Calculations on Sr3PtAl2InSn2 (Amm2) with r2SCAN meta-GGA yield a V/N of 26.1 Å³/atom.

Calculations on C4H5BrN2O (P-1) (at 3 GPa) with HISS yield a calculated lowest direct band-gap energy E_dir of 5.118 eV.

Calculations on Ti4C2PSe (P-6m2) with DFT (PBEsol) (remark: without LO-TO splitting) yield a top zone-centre optical mode of 597 cm^-1.

With DFT (PBEsol), we obtain for Hf2TaSi2Ge (Cmmm) (remark: without LO-TO splitting) a top zone-centre optical mode of 356 cm^-1.

With LAK, we obtain for ZrNb3Pt8 (Immm) a density of states within about 0.4 eV of the Fermi energy of 0.355 states/eV per atom.

Calculations on ε-Au3In with SOGGA yield a density of states within about 0.2 eV of the Fermi energy of 0.300 states/eV per atom.

With r2SCAN meta-GGA, we obtain for Ni5Al6 (Immm) (+2% biaxial strain in the (001) plane) a unit-cell edge length a of 4.079 angstrom, a lattice parameter b of 5.875 angstrom, a lattice parameter c of 11.77 angstrom, a mass per unit volume of 5.359 g/cm^3, an average nearest-neighbor distance of 2.454 angstrom and a minimum first-shell coordination distance d_min of Ni of 2.434 angstrom.

With PET-OMat-S (machine-learned potential), we obtain for CrFe2Ru (I-4m2) a V/N of 11.9 Å³/atom.